First-principles data

MACE-MPA-0 (machine-learned potential) gives Zr3TiSe8 (P-43m) (remark: without LO-TO splitting) a top optical phonon of 238 cm⁻¹. PET-OMat-S (machine-learned potential) predicts that Pb₄Ge₇C₅ (Pm, No. 6) (remark: without LO-TO splitting) has a top optical phonon of 1184 cm⁻¹. DFT-PBEsol gives the molybdenum chromium carbide Mo₂Cr₃C₂ (C2/m, No. 12) (remark: without LO-TO splitting) a top optical phonon of 642 cm⁻¹. DFT (r2SCAN) gives intermetallic CuFeBi (P4/nmm, No. 129) (remark: without LO-TO splitting) a top optical phonon of 220 cm⁻¹. PET-MAD-S 1.6 (machine-learned potential) predicts that the indium gallium aluminum nitride In₅GaAlN₇ (R3m, No. 160) (remark: without LO-TO splitting) has a top optical phonon of 616 cm⁻¹. DFT (r2SCAN) predicts that TiFeCoIn (F-43m) (remark: without LO-TO splitting) has a top optical phonon of 258 cm⁻¹. DFT (r2SCAN) predicts that the uranium bismuth oxide UBi₂O₆ (P3̄m1, No. 164) (+1.5% equibiaxial strain in (0001), other strain components zero) (remark: without LO-TO splitting) has a top optical phonon of 635 cm⁻¹. SevenNet-0 (machine-learned potential) predicts that intermetallic Pd₂Fe₂Co₃ (R3m, No. 160) (remark: without LO-TO splitting) has a top optical phonon of 342 cm⁻¹. DFT (r2SCAN) gives EuPo (Fm-3m) (remark: without LO-TO splitting) a top optical phonon of 94 cm⁻¹. DFT (r2SCAN) gives RbNa2Bi (Pmmn) (remark: without LO-TO splitting) a top optical phonon of 186 cm⁻¹. MACE-MPA-0 (machine-learned potential) gives intermetallic FeIr₄Al₃ (P4/mmm, No. 123) (remark: without LO-TO splitting) a top optical phonon of 366 cm⁻¹. DFT-PBEsol predicts that FeCo2Ni (I-4m2) (remark: without LO-TO splitting) has a top optical phonon of 289 cm⁻¹.